Calculated properties

PBEsol run on Sc₇AlN₈ (Pmmm, No. 47), neutral scandium vacancy (VSc) (site 1 of 4), periodic cell with 32 atoms (remark: doubtful) finished: net spin moment of the cell = 0.393 μB, largest spin moment on one atom = 0.065 μB
MACE-MPA-0 (machine-learned potential) run on HfLi₂Au₂Hg (Cm, No. 8) (remark: doubtful: it relaxed to a cell whose proportions differ from the given one's by over 8%) finished: highest zone-centre vibration of the computed cell = 322.7 cm⁻¹, energy of mixing from HfAu4Hg and HfLi4Hg in the C2/m structure = -244.5 meV/atom
r2SCAN run on (112̄0)-oriented UAuSn surface (P6₃/mmc, No. 194), 5.0 Å thick layer finished: density of states within about 0.2 eV of the Fermi level = 0.819 states/eV per atom, spin polarisation near the Fermi level = 37.72 %, largest spin moment on one atom = 2.689 μB
LDA run on PtNi2Cu5 (Pbam), Ag substituting for Pt, 1 in 4 finished: density of states within about 0.4 eV of the Fermi level = 0.801 states/eV per atom
HISS run on (100)-oriented CdZnSSe surface (Pmn2₁, No. 31), 14.2 Å thick layer finished: ionization potential = 6.80 eV
HSE06 run on (100)-oriented Tl₂HgGeTe₄ surface (I4̄2m, No. 121), 4.2 Å thick layer finished: electron affinity = 4.25 eV
PBEsol run on TiCo₂P₂ (P3̄m1, No. 164), iron dopant on a cobalt site (FeCo), 8.33% Fe doping finished: density of states within about 0.4 eV of the Fermi level = 0.744 states/eV per atom
PBEsol run on (101̄0)-oriented Y₆MnSn₂ surface (P6̄2m, No. 189), 20.9 Å thick layer finished: surface energy = 1.13 J/m²
MACE-MPA-0 (machine-learned potential) run on InGaAl3Sb5 (R3m), (11-20) surface, 6.6 Å film finished: surface energy = 0.44 J/m²
BEEF-vdW run on Mn2CoAl (F-43m), Li substituting for Mn (next to 4 Co and 4 Mn), 1 in 16 (remark: doubtful) finished: substitution energy = -0.15 eV
HSE06 run on ScZrZn₂, (010)-oriented film, approximately 14 Å thick, {110} in cubic notation finished: density of states within about 0.2 eV of the Fermi level = 0.588 states/eV per atom
HSE06 run on Ba2La4As3N2 (I4/mmm), (101) surface, 4.8 Å film (remark: doubtful: it includes the strain energy of another functional's geometry) finished: surface energy = 0.55 J/m²
PBEsol run on Sr₂Ni₄Ga₃Sn (C222, No. 21), aluminum dopant on a gallium site (AlGa) (4-fold site), 1 out of 9 finished: substitution energy = -0.01 eV
optB88-vdW run on (010)-oriented Sr₂Ag₂ZrS₅ surface (C2/m, No. 12), 3.9 Å thick layer finished: theoretical smallest direct gap = 2.589 eV
r2SCAN run on (110)-oriented CoCu₃Al surface (I4mm, No. 107), 5.6 Å thick layer finished: net magnetic moment = 0.41 μB per atom
HISS run on copper(II) tetracyanidoborate (CuB₂C₈N₈), neutral carbon vacancy (VC) (site 1 of 3) in a sheet, periodic cell with 19 atoms (remark: doubtful) finished: ionization potential = 9.88 eV
HSE06 run on (112̄0)-oriented Ta₄CN₃ surface (P6̄m2, No. 187), 5.9 Å thick layer (remark: doubtful) finished: density of states within about 0.2 eV of the Fermi level = 0.386 states/eV per atom
PET-MAD-S 1.6 (machine-learned potential) run on Cd₃Hg₂S₃Se₂ (C2, No. 5) finished: lowest optical phonon at the zone centre (negative if imaginary) = 27.23 cm⁻¹
PBEsol run on Ti3AuAl2 (P4/mmm), (110) surface, 8.0 Å film finished: surface energy = 1.87 J/m²
HSE06 run on Co2P2O7 (P21/c) (remark: not the ground state) finished: largest spin moment on one atom = 2.706 μB
r2SCAN run on Sr2Au4Ga3Ge (C222), Zn substituting for Ga (4-fold site), 1 in 9 finished: lattice constant a = 6.406 Å, lattice constant b = 6.407 Å, lattice constant c = 10.42 Å, mean distance from the doped site to its 4 nearest neighbours = 2.648 Å, change in volume per atom = -0.388 %
BEEF-vdW run on WNiP (P6̄2m, No. 189) finished: volume = 12.5 Å³ per atom
HSE06 run on Hf₆NbC₇ (R3̄m, No. 166), neutral interstitial nitrogen (Nᵢ), 42-atom supercell, referenced to the pure elements (remark: doubtful: it includes the strain energy of another functional's geometry) finished: formation energy = 3.33 eV
HSE06 run on Pd4Au4Bi (C2/m) finished: density of states within about 0.4 eV of the Fermi level = 0.287 states/eV per atom
vdW-DF-cx run on V₁₅Ru (Pm3̄m, No. 221) finished: density of states within about 0.4 eV of the Fermi level = 1.475 states/eV per atom
GFN1-xTB (tight binding) run on W2TiMoSe8 (Cm), Ta substituting for W (site 2 of 2), 1 in 4 finished: density of states within about 0.4 eV of the Fermi level = 0.537 states/eV per atom
SG4 run on (110)-oriented Cs₂KRhCl₆ surface (Fm3̄m, No. 225), 14.9 Å thick layer finished: ionization potential = 5.11 eV
HSE06 run on Mg₃AuN (Pm3̄m, No. 221), chlorine dopant on a nitrogen site (ClN), 1 out of 8 (remark: doubtful) finished: substitution energy = 1.76 eV
PBEsol run on (100)-oriented Ba₂Au₂Sn surface (Immm, No. 71), 9.5 Å thick layer finished: work function = 2.87 eV
PET-OMat-S (machine-learned potential) run on BaCuPS4 (I-4), (100) surface, 6.8 Å film finished: surface energy = 0.12 J/m²
r²SCAN+SOC run on (100)-oriented WRh₂Cu surface (I4/mmm, No. 139), 3.9 Å thick layer finished: surface energy = 2.60 J/m²
PET-OMat-S (machine-learned potential) run on Y₃Sc₂Al₃O₁₂ garnet, neutral scandium-on-aluminum antisite (ScAl), 80-atom supercell, referenced to the pure elements finished: formation energy = -0.40 eV